{"formula": "Mg2CdZnO4", "sg": "C2", "xc": "DFT-PBEsol", "atomic volume [Å³/atom]": 10.4}